Computed values

orthorhombic Na$_{2}$GeOS$_{2}$ in Cmc2$_{1}$, No. 36 by DFT (r2SCAN) -> D$_{calc}$ 2.64 g/cm³, energy relative to competing phases -8 meV atom⁻¹, cohesive energy per atom 3.80 eV per atom
orthorhombic AuY$_{15}$Si$_{16}$ in Cmm2, No. 35 by DFT (r2SCAN) -> D$_{calc}$ 4.77 g/cm³, energy relative to competing phases 69 meV atom⁻¹, cohesive energy per atom 5.20 eV per atom, N(E$_{F}$) 0.56 per eV per atom
cubic Ba$_{4}$SiAs$_{4}$ in P$\bar{4}$3n, No. 218 by r2SCAN+rVV10 -> D$_{calc}$ 4.92 g/cm³, energy relative to competing phases -31 meV atom⁻¹, cohesive energy per atom 4.12 eV per atom
monoclinic MgNa$_{4}$Ge$_{2}$Se$_{6}$ in C2, No. 5 by DFT (r2SCAN) -> D$_{calc}$ 3.89 g/cm³, energy relative to competing phases -8 meV atom⁻¹, cohesive energy per atom 3.28 eV per atom
orthorhombic BeCdTe$_{2}$ in Pna2$_{1}$, No. 33 by r2SCAN+rVV10 -> D$_{calc}$ 5.63 g/cm³, energy relative to competing phases 18 meV atom⁻¹, cohesive energy per atom 3.03 eV per atom
monoclinic ZnCu$_{2}$GeTeS$_{3}$ in Cm, No. 8 by DFT (r2SCAN) -> D$_{calc}$ 4.96 g/cm³, energy relative to competing phases 52 meV atom⁻¹, cohesive energy per atom 3.47 eV per atom
La3Ag8Al3 in C2/m by DFT (r2SCAN) -> D$_{calc}$ 7.49 g/cm³, energy relative to competing phases 30 meV atom⁻¹, cohesive energy per atom 3.56 eV per atom, N(E$_{F}$) 0.59 per eV per atom
DyMn2Si2 in I4/mmm by DFT (r2SCAN) -> D$_{calc}$ 6.94 g/cm³, energy relative to competing phases -55 meV atom⁻¹, N(E$_{F}$) 0.38 per eV per atom